First-principles data

ZrHfGa₂P₄F₂ (Imm2) | DFT-PBEsol | ω_max(Γ) of the simulation cell 418.4 cm-1
SnTiPbSrO₆ (F4̄3m) | revPBE | ω_max(Γ) of the simulation cell 764.1 cm-1
AlCrMnVO₆ (R3) | DFT-PBE | ω_max(Γ) of the simulation cell 633.0 cm-1 | largest on-site spin moment 3.649 Bohr magnetons
A15 PbNb₃ (Pm3̄n) | MACE-MPA-0 (machine-learned potential) | ω_max(Γ) of the simulation cell 144.7 cm-1
Al₃ScYN₅ (Cm) | SevenNet-0 (machine-learned potential) | ω_max(Γ) of the simulation cell 674.5 cm-1
ordered InSb₀.₂₅As₀.₇₅ (P4̄3m) | DFT-r2SCAN (remark: doubtful) | ω_max(Γ) of the simulation cell 201.9 cm-1
CdCl2-type CdBr₂ | PET-MAD-S 1.6+D3(BJ) (machine-learned potential) | ω_max(Γ) of the simulation cell 162.5 cm-1
Ga₉InY₂N₁₂ (P1) | GFN1-xTB (tight binding) | ω_max(Γ) of the simulation cell 563.9 cm-1 | ΔH_mix relative to InGa₃N₄ (Pm) and YGa₃N₄ (Pm) -56.52 meV atom⁻¹
zinc blende SnC | DFT-PBE | ω_max(Γ) of the simulation cell 614.3 cm-1
SbVO₄ (P4/nbm) | DFT-PBEsol | ω_max(Γ) of the simulation cell 742.4 cm-1
LiSbSe₂ (P2₁/m) | DFT-PBE | ω_max(Γ) of the simulation cell 218.6 cm-1
Zn₃SeTe₂ (F222) | DFT-PBE | ω_max(Γ) of the simulation cell 197.6 cm-1
Sr₃BaF₄I₄ (I4mm) | DFT-PBE | ω_max(Γ) of the simulation cell 292.5 cm-1
ordered Sn₀.₅Si₀.₅O₂ (I4₁/amd) | DFT-PBEsol | ω_max(Γ) of the simulation cell 983.2 cm-1
ordered GaP₀.₅As₀.₅ (P3m1) | GFN1-xTB (tight binding) | ω_max(Γ) of the simulation cell 320.2 cm-1
Hf₃Si₃N₈ (Imm2) | PET-OMat-S (machine-learned potential) | ω_max(Γ) of the simulation cell 962.7 cm-1